{"compound": "clean (0001) facet of Ru", "system": "reaction Hf(OtBu)4 → C16H35HfO4* + H* (by C-H scission; Hf(OtBu)4 = tetrakis(tert-butoxo)hafnium), 1.57 nm² supercell", "method": "optB88-vdW//r²SCAN+rVV10", "remark": "not checked against measurements", "reaction energy (from the separated reactants to the adsorbed products) [eV]": -2.42}
{"compound": "the reaction CH2CH* + O* → C2H2* + OH* on Ir(111)", "method": "RPBE//rev-vdW-DF2", "remark": "not checked against measurements", "reaction energy (each species adsorbed separately) [eV]": -0.09}
{"compound": "the reaction Rh(CH2CHCHCH2)(Cp)* + H* → Rh(CH2CHCHCH2)* + CpH* on Rh(211)", "method": "RPBE//rev-vdW-DF2", "remark": "this method puts whole depositions too far uphill", "reaction energy (each species adsorbed separately) [eV]": -1.39}
{"compound": "surface decomposition of AlH3* to AlH2* + H* on the Al termination of Al3Ti(110)", "method": "RPBE//rev-vdW-DF2", "remark": "this method puts whole depositions too far uphill", "reaction energy (each species adsorbed separately) [eV]": 0.13}
{"compound": "reaction Ir(cod)* → Ir* + cod* on Al/Ir-terminated IrAl(110)", "system": "cod: 1,5-cyclooctadiene", "method": "r²SCAN+rVV10//rev-vdW-DF2", "remark": "this method puts whole depositions too far uphill", "reaction energy (each species adsorbed separately) [eV]": 1.27}
{"compound": "loss of one H atom from adsorbed AlH2I to the Cu(111) surface, leaving AlHI* and H*", "method": "RPBE//rev-vdW-DF2", "remark": "this method puts whole depositions too far uphill; an adsorbate has partly split", "reaction energy (each species adsorbed separately) [eV]": -0.08}
{"compound": "amorphous SiO2 with 4.1 OH per nm²", "system": "reaction O-H* + Ru(EtCp)2 → O-Ru(EtCp)* + EtCpH (Ru(EtCp)2 = bis(ethylcyclopentadienyl)ruthenium) at a full inhibitor layer of butyl(dimethylamino)dimethylsilane (bound by SiMe2(nBu)(NMe2) + H* → SiC6H15* + C2H7N; 2.1 per nm²), 1.45 nm² cell", "method": "r²SCAN+rVV10", "remark": "not checked against measurements; one patch of a glass that a learned potential made; the slab has a lower form", "reaction energy (from the separated reactants to the adsorbed products) [eV]": 1.39}
{"compound": "the reaction SiCl2CH3* → CH3* + SiCl2* on Si-terminated Mo3Si(110)", "method": "RPBE//rev-vdW-DF2", "remark": "not checked against measurements", "reaction energy (each species adsorbed separately) [eV]": 0.22}